With ωB97X-D3(BJ), we obtain for gaseous CoF(iPr-amd) (name: (N,N'-diisopropylacetamidinato)fluorocobalt) a Hirshfeld atomic charge of Co of 0.44 e, a Hirshfeld atomic charge of F of -0.38 e, a Hirshfeld charge on the N,N'-diisopropylacetamidinato ligand of -0.06 e, a Hirshfeld spin density on Co of 2.69, a Hirshfeld spin density on F of 0.10 and a Hirshfeld spin population on the N,N'-diisopropylacetamidinato ligand of 0.20. With ωB97X-D3(BJ), we obtain for gaseous CoCp(NCMe)⁻ (doublet, anion of: (acetonitrile)(cyclopentadienyl)cobalt) a Hirshfeld atomic charge of Co of 0.01 e, a cyclopentadienyl Hirshfeld charge q(Cp) of -0.49 e, a Hirshfeld charge on the MeCN ligand of -0.51 e, a Hirshfeld spin density on Co of 1.13, a total Hirshfeld spin population of the C5H5 fragment of 0.05 and a Hirshfeld spin population of the NCMe ligand of -0.18.